{"compound": "Fe1 Ge3 Ir4 Mg2", "space_group": "P-4m2", "method": "PBEsol+DMFT", "calculated band gap [eV]": 0.00}
{"compound": "ramsdellite-type titanium(IV) oxide", "system": "+1.2% [001] uniaxial strain", "method": "HSE06", "longest distance from Ti to its first shell of neighbours [Å]": 2.069, "mean transverse strain [%]": -0.312}
{"compound": "Al1 Ir2 Ta2", "space_group": "P4/mbm", "method": "MACE-MPA-0 (machine-learned potential)", "formation energy [eV/atom]": -0.47}
{"compound": "C2 N4 O4 S3", "space_group": "C2/c", "system": "3 GPa", "method": "r2SCAN+D3(BJ)", "mean electron effective mass [m_e]": 2.45}
{"compound": "MgZnHg2Te4", "space_group": "I-42m", "method": "B3LYP", "volume [Å³/atom]": 35.1}
{"compound": "TaNbB4", "space_group": "Cmmm", "method": "r2SCAN", "density [g/cm³]": 9.567, "mean distance to the nearest neighbour [Å]": 2.001, "lattice constant a [Å]": 6.188, "lattice constant b [Å]": 10.72, "lattice constant c [Å]": 6.640}
{"compound": "Ta6Mo", "space_group": "I4/mmm", "system": "-1.5% biaxial strain in the (110) plane", "method": "r2SCAN", "lattice constant a [Å]": 3.270, "lattice constant c [Å]": 22.88, "density [g/cm³]": 16.05, "mean distance to the nearest neighbour [Å]": 2.786, "shortest distance from Mo to its first shell of neighbours [Å]": 2.755, "longest distance from Mo to its first shell of neighbours [Å]": 2.816}
{"compound": "MgTa5O12", "space_group": "C2", "method": "r2SCAN", "mean distance from the Ta site to its first shell of neighbours [Å]": 1.952}